Compound	Case	Method	Remark	ΔE_B(Ga 1s, initial state) with respect to the pristine-film Ga average [eV]	Initial-state Ga 1s core-level shift (CLS) from the same atom's binding energy in the pristine structure [eV]
amorphous In-Ga oxide (In:Ga = 1:5)	Ga atom (bonded to 3 O and 1 H; to 4 O without the defect; 1.71 Å from the defect) at an O vacancy holding two H (charge +2; as one H on metal and a hydroxyl; the missing O was bonded to 3 Ga; nearest metals Ga at 1.9 Å, Ga at 1.9 Å, Ga at 3.1 Å, Ga at 3.8 Å and Ga at 3.9 Å)	r2SCAN	not checked against measurements; a learned potential made the glass; without the cell's charged background, about 0.2 eV higher per unit of positive charge; with the core hole its sign may differ	0.96	0.57
amorphous In-Ga oxide (In:Ga = 1:1)	Ga atom (neighbours O at 1.84, 1.92, 1.95 and 2.09 Å; H at 1.63 Å; nearest metal Ga at 3.02 Å; 1.63 Å from the defect) at an O vacancy holding two H (charge 0; as two H on metals; the missing O was bonded to 2 In and 1 Ga; nearest metals Ga at 1.7 Å, In at 2.2 Å, In at 2.2 Å, In at 3.6 Å and Ga at 3.7 Å)	r2SCAN	not checked against measurements; a learned potential made the glass; with the core hole its sign may differ	-0.01	0.07
In-Ga-Zn oxide (amorphous, 1:4:1 metal atomic ratio)	Ga atom (bonded to 5 O; 2.83 Å from the defect) at interstitial H (charge +1; as a hydroxyl; nearest metals Ga at 2.5 Å, Ga at 2.5 Å, Ga at 2.8 Å, Ga at 2.8 Å and In at 3.0 Å)	r2SCAN	not checked against measurements; a learned potential made the glass; without the cell's charged background, about 0.2 eV higher per unit of positive charge; with the core hole its sign may differ	0.03	0.06
amorphous Ga-Zn oxide (Ga:Zn = 5:1)	Ga atom (bonded to 5 O; 2.08 Å from the defect) at an O vacancy with one H 3.9 Å away (charge -1; as H on metal; the missing O was bonded to 2 Ga and 2 Zn; the metals nearest to the vacant site are Ga at 1.4 Å, Ga at 1.7 Å, Ga at 2.1 Å, Ga at 3.0 Å and Ga at 3.6 Å)	r2SCAN	not checked against measurements; a learned potential made the glass; metals trap two of the electrons; without the cell's charged background, about 0.2 eV higher per unit of positive charge; with the core hole its sign may differ	-0.17	-0.27
amorphous GaZnO_x (Ga/Zn = 1/1)	Ga atom (bonded to 4 O; 3.89 Å from the defect) at interstitial H (charge -1; as H on metal; nearest metals Zn at 1.6 Å, Zn at 1.7 Å, Ga at 3.2 Å, Ga at 3.2 Å and Ga at 3.5 Å)	r2SCAN	not checked against measurements; a learned potential made the glass; usually not the lowest form at this charge; includes a lasting rearrangement of the glass; without the cell's charged background, about 0.2 eV higher per unit of positive charge; with the core hole its sign may differ	-0.10	0.00
amorphous InGaO_x (In/Ga = 1/2)	Ga atom (bonded to 5 O; 2.99 Å from the defect) at an O vacancy (charge +2; the missing O was bonded to 1 In and 2 Ga; nearest metals Ga at 1.7 Å, Ga at 2.0 Å, In at 2.5 Å, Ga at 3.0 Å and Ga at 3.0 Å)	r2SCAN	not checked against measurements; a learned potential made the glass; without the cell's charged background, about 0.2 eV higher per unit of positive charge; with the core hole its sign may differ	0.02	0.18
amorphous InGaZnO4 (cooled at 3 K/ps)	Ga atom (bonded to 4 O; 3.09 Å from the defect) at an O vacancy holding one H (charge -1; as H on metal; the missing O was bonded to 2 In and 1 Zn; nearest metals In at 1.8 Å, In at 1.9 Å, Zn at 2.2 Å, Ga at 3.3 Å and Zn at 3.5 Å)	r2SCAN	not checked against measurements; a learned potential made the glass; it may ionize in a larger cell; metals trap two of the electrons, and in HSE06 such forms are almost never as stable as charge +1; without the cell's charged background, about 0.2 eV higher per unit of positive charge; with the core hole its sign may differ	-0.19	-0.07
amorphous Ga-Zn oxide (Ga:Zn = 2:1)	Ga atom (bonded to 4 O; 2.90 Å from the defect) at interstitial H (charge +1; as a hydroxyl; nearest metals Ga at 2.4 Å, Ga at 2.4 Å, Ga at 2.6 Å, Ga at 2.9 Å and Ga at 2.9 Å)	r2SCAN	not checked against measurements; a learned potential made the glass; includes a lasting rearrangement of the glass; without the cell's charged background, about 0.2 eV higher per unit of positive charge; with the core hole its sign may differ	-0.20	0.02
amorphous Ga-Zn oxide (Ga:Zn = 1:5)	Ga atom (bonded to 4 O; 3.21 Å from the defect) at an O vacancy with one H 2.1 Å away (charge -1; as H on metal; the missing O was bonded to 1 Ga and 2 Zn; the metals nearest to the vacant site are Ga at 1.4 Å, Zn at 1.7 Å, Zn at 1.7 Å, Zn at 2.9 Å and Ga at 3.2 Å)	r2SCAN	not checked against measurements; a learned potential made the glass; metals trap two of the electrons, and in HSE06 such forms are almost never as stable as charge +1; without the cell's charged background, about 0.2 eV higher per unit of positive charge; with the core hole its sign may differ	-0.07	-0.16
In-Ga-Zn oxide (amorphous, 2:1:3 metal atomic ratio)	Ga atom (neighbours O at 1.85, 1.86 and 1.90 Å; H at 1.57 Å; nearest metal Zn at 3.03 Å; 1.57 Å from the defect) at an O vacancy holding one H (charge +1; as H on metal; the missing O was bonded to 1 Ga and 2 Zn; nearest metals Ga at 1.8 Å, Zn at 1.9 Å, Zn at 2.1 Å, Zn at 2.9 Å and Ga at 3.3 Å)	r2SCAN	not checked against measurements; a learned potential made the glass; without the cell's charged background, about 0.2 eV higher per unit of positive charge; with the core hole its sign may differ	0.45	0.61
amorphous Ga-Zn oxide (Ga:Zn = 1:2)	Ga atom (bonded to 4 O; 3.53 Å from the defect) at an O vacancy (charge +2; the missing O was bonded to 1 Ga and 3 Zn; nearest metals Zn at 2.5 Å, Zn at 2.7 Å, Zn at 2.8 Å, Zn at 2.9 Å and Ga at 3.0 Å)	r2SCAN	not checked against measurements; a learned potential made the glass; includes a lasting rearrangement of the glass; without the cell's charged background, about 0.2 eV higher per unit of positive charge; with the core hole its sign may differ	-0.02	-0.09
amorphous Ga2O3	Ga atom (neighbours O at 1.84, 1.86, 1.90 and 1.93 Å; nearest metal Ga at 2.84 Å; 2.55 Å from the defect) at an O vacancy (charge +2; the missing O was bonded to 3 Ga; nearest metals Ga at 2.3 Å, Ga at 2.3 Å, Ga at 2.5 Å, Ga at 3.1 Å and Ga at 3.1 Å)	r2SCAN	not checked against measurements; a learned potential made the glass; without the cell's charged background, about 0.2 eV higher per unit of positive charge; with the core hole its sign may differ	0.67	0.94
In-Ga-Zn oxide (amorphous, 3:2:1 metal atomic ratio)	Ga atom (bonded to 5 O; 3.79 Å from the defect) at an O vacancy (charge +2; the missing O was bonded to 2 In and 1 Ga; nearest metals Ga at 2.1 Å, In at 2.4 Å, In at 2.4 Å, In at 3.5 Å and Ga at 3.7 Å)	r2SCAN	not checked against measurements; a learned potential made the glass; without the cell's charged background, about 0.2 eV higher per unit of positive charge; with the core hole its sign may differ	0.05	0.29
amorphous In-Ga oxide (In:Ga = 3:1)	Ga atom (bonded to 6 O; to 5 O without the defect; 3.95 Å from the defect) at an O vacancy with one H 3.6 Å away (charge -1; as H on metal; the missing O was bonded to 3 In and 1 Ga; the metals nearest to the vacant site are Ga at 1.3 Å, In at 1.7 Å, In at 2.6 Å, In at 2.6 Å and In at 3.7 Å)	r2SCAN	not checked against measurements; a learned potential made the glass; metals trap two of the electrons, and in HSE06 such forms are almost never as stable as charge +1; without the cell's charged background, about 0.2 eV higher per unit of positive charge; with the core hole its sign may differ	-0.23	-0.11
In-Ga-Zn oxide (amorphous, 1:1:2 metal atomic ratio)	Ga atom (bonded to 4 O; 3.39 Å from the defect) at interstitial H (charge +1; as a hydroxyl; nearest metals Zn at 2.4 Å, Zn at 2.6 Å, Ga at 2.6 Å, In at 2.8 Å and Ga at 2.8 Å)	r2SCAN	not checked against measurements; a learned potential made the glass; without the cell's charged background, about 0.2 eV higher per unit of positive charge; with the core hole its sign may differ	0.38	0.09
amorphous In-Ga-Zn oxide (In:Ga:Zn = 2:3:1)	Ga atom (bonded to 4 O; 3.01 Å from the defect) at interstitial H (charge -1; as H on metal; nearest metals Ga at 1.6 Å, Ga at 2.3 Å, Ga at 2.5 Å, Ga at 2.7 Å and Ga at 3.0 Å)	r2SCAN	not checked against measurements; a learned potential made the glass; usually not the lowest form at this charge; without the cell's charged background, about 0.2 eV higher per unit of positive charge; with the core hole its sign may differ	0.16	-0.10